{"formula": "Na atom adsorbed on free-standing defective graphene with a tetravacancy, one C and its first-neighbour shell being absent", "xc": "HSE06+rVV10 on r2SCAN+rVV10 geometries", "remark": "not checked against measurements; leaving the opening costs more", "through-sheet diffusion barrier from where the atom lands [eV]": 0.80}
{"formula": "one Li atom on a free-standing 1H-MoTe2 sheet with an isolated Mo vacancy", "xc": "r2SCAN+rVV10", "remark": "not checked against measurements; a trap on the path costs more to leave; assumes that the spin changes freely; leaving the opening costs more", "through-sheet diffusion barrier from where the atom lands [eV]": 0.48}
{"formula": "one Ag atom on free-standing monolayer 1T-HfS2 with one S vacancy in the upper face", "xc": "RPBE on r2SCAN+rVV10 geometries", "remark": "not checked against measurements", "energy barrier for penetration through the sheet from above, measured from the landing site [eV]": 3.51, "energy barrier for penetration through the sheet from below, measured from the landing site [eV]": 1.73}
{"formula": "single Ir atom on freestanding graphene containing a C monovacancy at 4% biaxial tension", "xc": "r2SCAN+rVV10", "remark": "not checked against measurements; leaving the opening costs more", "through-sheet diffusion barrier from where the atom lands [eV]": 1.64}
{"formula": "single Ti adatom on free-standing graphene containing a reconstructed V2(555-777) divacancy", "xc": "r2SCAN+rVV10", "remark": "not checked against measurements; assumes that the spin changes freely", "through-sheet diffusion barrier from where the atom lands [eV]": 3.82}
{"formula": "one Ag atom on free-standing monolayer 1H-TaS2 with one Ta vacancy", "xc": "r2SCAN+rVV10 on rev-vdW-DF2 geometries", "remark": "not checked against measurements; a trap on the path costs more to leave; leaving the opening costs more; noisy, as this method makes the sheet falsely magnetic", "through-sheet diffusion barrier from where the atom lands [eV]": 0.06}
{"formula": "one Pd atom adsorbed on freestanding graphene with an SW defect", "xc": "r2SCAN+rVV10", "remark": "not checked against measurements; the highest hop lies on one face, not in the crossing; assumes that the spin changes freely", "through-sheet diffusion barrier from where the atom lands [eV]": 4.55}
{"formula": "single W atom on freestanding graphene containing a C monovacancy at 6% biaxial tension", "xc": "RPBE on r2SCAN+rVV10 geometries", "remark": "not checked against measurements; leaving the opening costs more", "through-sheet diffusion barrier from where the atom lands [eV]": 1.86}